{"compound": "Sr14Nb6O29 (strontium niobium oxide)", "space_group": "P1", "method": "HSE06 hybrid DFT", "ε_s": 16}